{"compound": "Cd3Mg2SSe4", "space_group": "No. 160", "method": "DFT (r2SCAN)", "directional harmonic mean hole mass ⟨1/mh*⟩⁻¹ [m₀]": 0.423}
{"compound": "MoCu5", "space_group": "P4/mmm", "system": "(110) surface, 5.4 Å film", "method": "hybrid DFT (HSE06)", "remark": "doubtful: it includes the strain energy of another functional's geometry", "specific surface energy [J/m2]": 1.87}
{"compound": "beryllium zinc sulfide (BeZnS2)", "space_group": "No. 122", "system": "(110) surface plane, 3.6 Å film", "method": "hybrid DFT (HSE06)", "average nearest-neighbour interatomic distance [Å]": 2.071, "geometric slab thickness excluding atomic radii [Å]": 2.373, "shortest nearest-neighbor distance [Å]": 2.002}
{"compound": "Ag3CuAl2", "space_group": "P3m1", "system": "Ga substituting for Al (site 2 of 2), 1 in 8", "method": "HSE12s", "density of states N(E) averaged over approximately EF ± 0.4 eV [states/eV per atom]": 0.246}
{"compound": "magnesium mercury zinc selenide (Mg2HgZn2Se5)", "space_group": "No. 119", "method": "r²SCAN+SOC", "remark": "doubtful: it includes the strain energy of another functional's geometry", "formation energy per atom [eV per atom]": -0.97}
{"compound": "Ti5Rh3", "space_group": "Im-3m", "method": "PBEsol+DMFT", "max. long-lived d moment (PM state) [μ_B]": 0.409, "largest instantaneous d-shell magnetic moment [μ_B]": 1.710}
{"compound": "gadolinium aluminum oxide (Gd3AlO6)", "space_group": "No. 36", "system": "neutral V(O) defect (site 4 of 4), 40-atom cell", "method": "DFT (PBEsol)", "average outward breathing displacement of the defect's nearest neighbours [Å]": 0.045, "maximum atomic displacement in the host lattice [Å]": 0.082}
{"compound": "Fe3Co3Pt2Ni2", "space_group": "P4mm", "system": "(110) surface, 7.9 Å film", "method": "hybrid DFT (HSE06)", "density of states N(E) averaged over approximately EF ± 0.2 eV [states/eV per atom]": 0.262, "spin polarization near the Fermi level [%]": -3.29, "largest atomic spin magnetic moment [μ_B]": 3.348}